According to r2SCAN+rVV10, HgAu2Se2 (C2/m) has a density-of-states mass md* for holes of 0.83 m_0, a Nv at 300 K of 1.9e+19 per cm³ and an energy separation ΔE to the next valence band of 0.72 eV.

At the r²SCAN level, Bi3O5 (C2/m) shows a bismuth 6s density of states at the Fermi energy per eV per bismuth atom of 0.062, a bismuth 6p density of states at the Fermi energy per eV per bismuth atom of 0.019 and an oxygen 2p density of states at the Fermi energy per eV per oxygen atom of 0.093.

At the HSE06 level, VK2Cl6 (Immm, orthorhombic) shows a computed Eg^dir of 2.24 eV.

At the r2SCAN+rVV10 level, SnAs2Te4 (Cmcm, orthorhombic) shows an ε2 at 0.5 eV excluding the intraband (Drude) term of 37, an ε2 at 0.75 eV excluding the intraband (Drude) term of 63, an ε2 at 1 eV excluding the intraband (Drude) term of 57, an ε2 at 1.25 eV excluding the intraband (Drude) term of 66, an ε2 at 1.5 eV excluding the intraband (Drude) term of 55 and an ε2 at 2 eV excluding the intraband (Drude) term of 39.

At the r2SCAN+rVV10 level, In5S4 (Pa-3) shows a computed energy band gap of 0.37 eV.

At the r²SCAN level, HoSe2 (P4/nmm, tetragonal) shows a plasma energy of 5.51 eV, a root-mean-square Fermi velocity of 14.1 ×10⁵ m/s, a resistivity–mean free path product (ρλ) of 23.0 ×10⁻¹⁶ Ω m², a minimum plasma frequency of 0.26 eV, a highest plasma frequency ωp in any direction of 6.75 eV and a figure of merit ρλ along the optimal transport axis of 15.3 ×10⁻¹⁶ Ω m².

At the r²SCAN level, Ni6IrPd (P4/mmm) shows a real dielectric function ε1(633 nm) of -16 and an imaginary part of the dielectric constant at a wavelength of 633 nm of 27.

At the r2SCAN+U level, Mn3Fe3(PO4)4 (P21) shows an effective mass of electrons of 0.66 m_0.

According to r²SCAN, GaCu3Sr4 (Pmm2, orthorhombic) has an ε2 at 3 eV excluding the intraband (Drude) term of 5.4 and an ε2 at 5 eV excluding the intraband (Drude) term of 2.8.

According to r²SCAN, Al5Ru6Mn (Cmmm, orthorhombic) has a largest sphere-integrated spin magnetisation of 3.02 Bohr magnetons.

According to r²SCAN, Mn5CuS8 (F-43m, cubic) (remark: metallic, and in good metals electrons carry most of the heat) has a K/μ of 4.18, a longitudinal speed of sound of 5.09 km/s, a vt of 2.17 km/s, a mean sound speed of 2.45 km/s, a TD of 278 K and a κph,min of 0.76 W/(m·K).

At the r2SCAN+rVV10 level, Ca3SbP (Pnma) shows a K/μ of 1.89, a longitudinal speed of sound of 4.95 km/s, a vt of 2.76 km/s, a mean sound speed of 3.07 km/s, a TD of 293 K and a κph,min of 0.60 W/(m·K).

According to r2SCAN+rVV10, Zn2ICl3 (Pmm2) has a formation energy from the elements of -1.20 eV/atom.

According to r²SCAN, Hf2Rh2Sn (P4/mbm) has a hafnium 5d density of states at the Fermi energy per eV per hafnium atom of 0.31, a rhodium 4d density of states at the Fermi energy per eV per rhodium atom of 0.19, a tin 5s density of states at the Fermi energy per eV per tin atom of 0.029 and a tin 5p density of states at the Fermi energy per eV per tin atom of 0.12.

At the r²SCAN level, ZnZrHf2 (P4mm, tetragonal) shows an elastic stiffness C11 of 179 GPa, an elastic stiffness C12 of 54.3 GPa, an elastic stiffness C13 of 95.3 GPa, an elastic stiffness C33 of 133 GPa, an elastic stiffness C44 of 84.6 GPa and an elastic stiffness C66 of 43.8 GPa.

According to r²SCAN, Cu2CaGe2 (P4/nmm, tetragonal) has an ε2 at 0.5 eV excluding the intraband (Drude) term of 52, an ε2 at 0.75 eV excluding the intraband (Drude) term of 33, an ε2 at 1 eV excluding the intraband (Drude) term of 19, an ε2 at 1.25 eV excluding the intraband (Drude) term of 26, an ε2 at 1.5 eV excluding the intraband (Drude) term of 17 and an ε2 at 2 eV excluding the intraband (Drude) term of 7.0.